Simulation summary

[r2SCAN on HSE06 geometries] orthorhombic HfO₂ [Pca2₁], substitutional carbon on the oxygen site neighboring substitutional yttrium on the hafnium site, charge 0, spin 1/2, on the O site with 4 Hf at a mean 2.18 Å, about C1 symmetry, nucleus: Hf with 6 O at 2.06 to 2.24 Å and 1 C at 2.38 Å, 2.38 Å from the atom with the most spin (remark: the electron may be partly the host's own; the isotropic part lacks core polarization): ¹⁷⁷Hf isotropic hyperfine parameter a_iso = 65.5 MHz, ¹⁷⁷Hf anisotropic hyperfine parameter b (A∥ = a + 2b) = 6.41 MHz
[HSE06 on r2SCAN geometries] InN:Se (P63mc, [Se] = 2.0×10²¹ cm⁻³, 6.25% of N sites), periodic array of neutral dopants, at the undoped r2SCAN lattice, no spin-orbit coupling (remark: not checked against measurements): Fermi energy EF above the conduction-band minimum (CBM) = 2.104 eV
[HSE06 ΔSCF on r2SCAN+rVV10 geometries] α-cristobalite SiO2(101) with 4.9 F per nm², C atom (bonded to 3 H and N; one of 8 alike) of intact adsorbed Zr(NMe2)4, coverage 0.61 per nm² (remark: not checked against measurements; at best metastable, as a reacted form is lower): shift in C 1s binding energy from C bonded to 3 H and N in gas-phase Zr(NMe2)4 (mean over 8 atoms) = 0.51 eV
[r2SCAN+rVV10] HBr(ads) on bare β-phase Si₃N₄(101̄0), coverage 0.76 per nm², intact (remark: at best metastable, as a reacted form is lower in r2SCAN+rVV10): shortest Br_ads–Si_surf bond distance = 2.63 angstrom, largest-magnitude change in Br-H bond length on adsorption (signed) = 0.023 angstrom
[r2SCAN+rVV10] a shorted capacitor of polar (Pca21) Hf0.5Zr0.5O2 (001) between Si-ended CoSi2(001) electrodes, 8 cation planes thick, ordered alloy, fluorite-type CoSi2 strained to fit the film, abrupt single-domain model, polarization counted from cubic fluorite, with 1/2 F added for each outermost cation at its top interface, polarized toward the top interface, planes counted from the interface that the polarization points away from (remark: not checked against measurements; the electrode is strained by up to 5.1%): avg. cation Bader charge, cation plane no. 7 = 2.67 e, avg. cation Bader charge, cation plane no. 8 = 2.49 e
[GGA-PBEsol] polar orthorhombic Hf₀.₅Zr₀.₅O₂ (space group Pca2_1) with 6.25% of the cations replaced by Mg and 12.5% by Ta, stress-free, one quasi-random Hf13Zr13Ta4Mg2O64 cell, uniform polarization reversal with oxygen crossing the cation planes, through Pbcm (remark: not checked against measurements): transition-state energy for polarization switching, relative to the initial polar state = 155.2 meV per formula unit, ΔE(reversed − initial), same dopant site occupancy = 3.7 meV per formula unit, c-axis spontaneous polarization, half the polarization change on switching = 69.2 μC/cm2
[G0W0@ωB97X-D3(BJ)//ωB97X-D3(BJ)] gaseous SO2(OH), name: hydroxodioxosulfur (remark: not checked against measurements): electron binding energy of occupied level 7, numbered downward from the highest with degenerate levels taken together = 16.4 eV, electron binding energy of occupied level 8, numbered downward from the highest with degenerate levels taken together = 17.0 eV, electron binding energy of occupied level 9, numbered downward from the highest with degenerate levels taken together = 17.4 eV, electron binding energy of occupied level 10, numbered downward from the highest with degenerate levels taken together = 17.8 eV, electron binding energy of occupied level 11, numbered downward from the highest with degenerate levels taken together = 18.7 eV, electron binding energy of occupied level 12, numbered downward from the highest with degenerate levels taken together = 19.3 eV
[r2SCAN+rVV10] 4H-SiC(112̄0), clean before adsorbing 29.8 H nm⁻², 1.07 nm² cell (remark: a rebuilt layer, which a real surface needn't reach; from a provisional projection): bond-averaged ICOHP before surface treatment for the retained back bonds to silicon of a raised surface carbon atom binding 2 added H = -8.88 eV, mean ICOHP of unbroken C–Si backbonds after surface modification (lifted surface C bound to 2 added H) = -6.62 eV